Simulation summary

When Zn2SiGeP4 (#82) is calculated with PBE, the volume per atom is 20 Å3/atom.